Calculated properties

| formula | symmetry | system | method | remark | result |
|---|---|---|---|---|---|
| Cd₂HgS₂Te(112̄0) surface | No. 156 | film 4.3 angstroms in thickness | DFT-PBE | - | CBM depth below vacuum 3.55 eV |
| B1 ScN(001) surface | - | film 4.5 angstroms in thickness | DFT-PBEsol | - | mean nearest-neighbor separation 2.119 Å; height difference between the highest and lowest nuclei in the film 2.119 Å; smallest interatomic separation 2.119 Å |
| Sc₅InN₆ | No. 10 | carbon at the nitrogen position (site 1 of 4), on 1 of 12 sublattice sites | DFT-r2SCAN | - | calculated widest gap in the density of states around EF 0.634 eV; calculated HOMO-LUMO gap 0.000 eV |
| ordered Cs₀.₅Na₀.₅F(112̄0) surface | No. 166 | film 3.8 angstroms in thickness | HSEsol | - | CBM depth below vacuum 0.90 eV |
| In₂Al₂PAs₃(010) surface | No. 8 | film 4.1 angstroms in thickness | DFT (LDA) | - | ionization potential (IP) 5.55 eV |
| ordered GeS₀.₄Te₀.₆(010) surface | No. 8 | film 6.0 angstroms in thickness | DFT-PBEsol | - | calculated band gap Eg 0.51 eV |
| WMo₂VSe₈ | No. 187 | neutral selenium monovacancy (site 2 of 4), supercell size: 36 atoms | DFT-PBE | - | density of states within about 0.4 eV of the Fermi energy 0.204 states/eV per atom; spin polarization near the Fermi level -4.02 %; M_tot per cell 0.911 μB; max. atomic spin moment ms 0.336 μB |
| YSc3B8 | P6/mmm | neutral B vacancy (site 2 of 2), 24-atom cell, from the pure elements | DFT (LDA) | doubtful: it includes the strain energy of another functional's geometry | formation enthalpy 2.79 eV |